DFT results

Crystal	System	Theory	Remark	Average length of the stretching bonds [Å]
SiO2(101) (α-cristobalite, 4.9 single silanols/nm²)	band of the Si-O stretch of OH bonded to Si (mixed with the bend of OH bonded to Si; motion of the slab's own bonds; the higher in wavenumber of 2 such; 4 modes per cell) at the reacting site after the step O-H* + Si(nPr)(OMe)3 → O-Si(nPr)(OMe)2* + MeOH, 1.6 nm² cell	rev-vdW-DF2	the product may have lower forms	1.632